First-principles data

Cr(110) deposited on C40-type TaSi2(11−21)
functional: r²SCAN+rVV10
vertical distance across the interface: 1.92 Å

Ag(111) on Ta2O5(110) (B-type pentoxide structure)
functional: r²SCAN+rVV10
vertical distance across the interface: 2.27 Å

Mo(110) deposited on Hf-ended orthorhombic perovskite-type SrHfO3(010)
functional: r²SCAN+rVV10
vertical distance across the interface: 1.90 Å

Bi(0001) deposited on rock salt-type MgO(110)
functional: r²SCAN+rVV10
vertical distance across the interface: 2.61 Å

Ru(0001) deposited on calcite-type CaCO3(10−14)
functional: r²SCAN+rVV10
vertical distance across the interface: 2.23 Å

Pd(111) on Ca-ended CaSnO3(010) (orthorhombic perovskite structure)
functional: r²SCAN+rVV10
vertical distance across the interface: 2.32 Å

Ag(001) deposited on Hf-ended orthorhombic perovskite-type SrHfO3(010)
functional: r²SCAN+rVV10
vertical distance across the interface: 2.34 Å

Cu(111) deposited on GeO2(101) (rutile type)
functional: r²SCAN+rVV10
vertical distance across the interface: 1.24 Å

Pt(111) on LiAlO2(100) (γ-LiAlO2 structure)
functional: r²SCAN+rVV10
vertical distance across the interface: 2.29 Å

Rh(001) deposited on pseudobrookite-type Ta3N5(110)
functional: r²SCAN+rVV10
vertical distance across the interface: 1.60 Å

Ag(111) deposited on Sr-ended orthorhombic perovskite-type SrZrO3(101)
functional: r²SCAN+rVV10
vertical distance across the interface: 2.60 Å

Ru(0001) deposited on BaO-ended cubic perovskite-type BaSnO3(001)
functional: r²SCAN+rVV10
vertical distance across the interface: 2.53 Å

TiN(001) deposited on zinc blende-type BP(110)
functional: r²SCAN+rVV10
vertical distance across the interface: 2.38 Å

Pt(001) deposited on Mn5Si3-type Ti5Si3(10−10)
functional: r²SCAN+rVV10
vertical distance across the interface: 1.66 Å

CoAl(110) deposited on Zr-ended orthorhombic perovskite-type CaZrO3(010)
functional: r²SCAN+rVV10
vertical distance across the interface: 1.41 Å

Mo(110) on PbF2(110) (fluorite structure)
functional: r²SCAN+rVV10
vertical distance across the interface: 2.19 Å

Al(001) on NaF(110) (rock salt structure)
functional: r²SCAN+rVV10
vertical distance across the interface: 2.23 Å

La(001) deposited on BaO-ended cubic perovskite-type BaZrO3(001)
functional: r²SCAN+rVV10
vertical distance across the interface: 2.75 Å

Ta(110) deposited on lithium niobate-type LiNbO3(11−20)
functional: r²SCAN+rVV10
vertical distance across the interface: 1.06 Å

Bi(0001) deposited on pseudobrookite-type Ta3N5(110)
functional: r²SCAN+rVV10
vertical distance across the interface: 2.51 Å

Pd(001) on ZrO2(−111) (baddeleyite structure)
functional: r²SCAN+rVV10
vertical distance across the interface: 1.57 Å

Co(0001) deposited on rock salt-type BaO(110)
functional: r²SCAN+rVV10
vertical distance across the interface: 1.53 Å

Ni(111) deposited on antifluorite-type Na2O(110)
functional: r²SCAN+rVV10
vertical distance across the interface: 2.32 Å

Os(0001) deposited on scheelite-type HfGeO4(001)
functional: r²SCAN+rVV10
vertical distance across the interface: 1.93 Å

Ni(001) on PbO(001) (litharge structure)
functional: r²SCAN+rVV10
vertical distance across the interface: 2.31 Å

Pb(111) deposited on ZrO2(210) (polar orthorhombic hafnia type)
functional: r²SCAN+rVV10
vertical distance across the interface: 2.40 Å

Re(0001) deposited on HfO2(−111) (baddeleyite type)
functional: r²SCAN+rVV10
vertical distance across the interface: 1.43 Å

Au(111) on TiO2(001) (anatase structure)
functional: r²SCAN+rVV10
vertical distance across the interface: 2.42 Å

Ti(0001) deposited on α-MoB-type WB(112)
functional: r²SCAN+rVV10
vertical distance across the interface: 1.58 Å

W(110) deposited on orthorhombic perovskite-type CaTiO3(100)
functional: r²SCAN+rVV10
vertical distance across the interface: 1.44 Å

Ir(001) deposited on zircon-type YVO4(100)
functional: r²SCAN+rVV10
vertical distance across the interface: 1.91 Å

Zn(0001) on HfO2(001) (tetragonal zirconia structure)
functional: r²SCAN+rVV10
vertical distance across the interface: 2.56 Å